Within r²SCAN, LuBiV2O8 [I-4] is found to have a bulk modulus B_0 of 152 GPa.